First-principles data

NbBiK2O6 [P4/mmm, no. 123] by PET-OMat-S (machine-learned potential) → C44 65.66 GPa, Hill-averaged Poisson ratio 0.191, polycrystalline longitudinal sound velocity 6.407 km s⁻¹, polycrystalline transverse sound velocity 3.959 km s⁻¹, Debye temperature from elastic constants 533.8 K
ordered NiSi0.5Ge0.5 [Pmc21, no. 26], -1.5% uniaxial strain along [010] by MACE-MPA-0 (machine-learned potential) → average volume per atom 12.8 Å³ per atom
ordered K0.5Li0.5Ge [Imm2, no. 44] by GGA-PBEsol → calculated Eg (direct) 0.871 eV
ordered AgGa0.5Al0.5S2 [I-4, no. 82], +0.8% biaxial strain in the (001) plane by PET-OMAD-S (machine-learned potential) → lowest optical-branch frequency at the BZ center (negative for an imaginary mode) 36.32 cm^-1